Calculated properties

Calculations on the (100) surface of PtPdGe2 (Pmn21) (7.4 Å film) with PBE yield a calculated energy band gap of 0.00 eV.
With PBEsol, we obtain for a (111)-oriented surface of cubic PtRu3 (Pm-3m) (t_film = 4.4 Å) an average nearest-neighbor distance of 2.557 angstrom, a slab thickness d between the centres of the outermost atoms of 2.138 angstrom and a shortest interatomic contact of 2.523 angstrom.
Calculations on Br substituting for S (site 2 of 2) in KS (P-62m) (16.7% Br) with PBE (remark: doubtful) yield a net spin magnetisation per cell of 0.500 Bohr magnetons and a largest local spin magnetic moment μ_spin of 0.205 Bohr magnetons.
Calculations on a neutral C interstitial in HfTiGe2Si2 (F222) (36-atom cell) with r²SCAN+SOC yield a density of states N(E) averaged over approximately E_F ± 0.4 eV of 0.323 states/eV per atom.
Calculations on a 2D form of monoclinic Bi2BrI5 (Cm) (number of layers: 2) with PBE+D3(BJ) (remark: doubtful) yield an electron affinity of 4.13 eV.
With PBEsol, we obtain for α-NaVO3 (C2/c) an enthalpy of formation of -2.36 eV per atom. As measured, NaVO3 (C2/c) has a formation enthalpy of -1147 kJ/mol (monoclinic, 298 K).
Calculations on the (11-20) surface of Sn2GeSi (R3m) (8.6 Å film, hydrogen-capped) with r²SCAN+D3(BJ) yield an ionization potential of 4.66 eV.
Calculations on cubic Hg4SeTe3 (P-43m) with PBEsol yield an incompressibility of 44 GPa.